Nb₄N₅ (I4/m, tetragonal), (001) facet, 6.4 Å film by PBEsol -> near-Fermi-level density of states (DOS, window half-width ≈ 0.2 eV) 0.341 states/eV per atom
rocksalt lutetium monobismuthide (Fm3̄m, cubic) by rSCAN -> near-Fermi-level density of states (DOS, window half-width ≈ 0.2 eV) 0.117 states/eV per atom
TiTaSi₄ (F222, orthorhombic), (110) facet, 4.1 Å film by r2SCAN (remark: doubtful) -> near-Fermi-level density of states (DOS, window half-width ≈ 0.2 eV) 0.622 states/eV per atom
HfTiGe₂Si₂ (F222, orthorhombic) by optB88-vdW -> near-Fermi-level density of states (DOS, window half-width ≈ 0.2 eV) 0.348 states/eV per atom
1T-cobalt ditelluride, free-standing 2D crystal, 3 layers by r2SCAN -> near-Fermi-level density of states (DOS, window half-width ≈ 0.2 eV) 0.488 states/eV per atom
TiNbO4 (I-4m2), (100) surface, 3.9 Å film by r2SCAN -> near-Fermi-level density of states (DOS, window half-width ≈ 0.2 eV) 0.401 states/eV per atom, maximum spin magnetic moment on a single atom 0.001 μB, spin polarization around the Fermi energy 22.83 %
Hf5TiC6 (C2/m), (100) surface, 9.7 Å film by PBE -> near-Fermi-level density of states (DOS, window half-width ≈ 0.2 eV) 0.295 states/eV per atom
LaY (R3m), (11-20) surface, 7.4 Å film by r2SCAN -> near-Fermi-level density of states (DOS, window half-width ≈ 0.2 eV) 1.500 states/eV per atom
4H-Ag (P63/mmc), (0001) surface, 4.7 Å film by revPBE (remark: doubtful) -> near-Fermi-level density of states (DOS, window half-width ≈ 0.2 eV) 0.291 states/eV per atom
FeB-type LaSi (Pnma), (010) surface, 5.9 Å film by r2SCAN -> near-Fermi-level density of states (DOS, window half-width ≈ 0.2 eV) 0.983 states/eV per atom
Ti₂CN (R3̄m, rhombohedral), (112̄0) facet, 8.9 Å film by LDA -> near-Fermi-level density of states (DOS, window half-width ≈ 0.2 eV) 0.441 states/eV per atom
LaNi2Si2, (100) film, about 8 Å thick (on the ordered crystal's own axes) by PBEsol (remark: doubtful) -> near-Fermi-level density of states (DOS, window half-width ≈ 0.2 eV) 0.708 states/eV per atom